DFT results

[r2SCAN meta-GGA] Mo at the Σ3 (112)[1-10] symmetric tilt grain boundary in fcc Ir, most stable site, one solute atom per 0.72 nm²: d_min(Mo-Ir) at the Mo solute = 2.65 Å, atoms-in-molecules (AIM) charge of the Mo solute atom = 1.21 e, Voronoi volume of the Mo solute = 14.0 Å3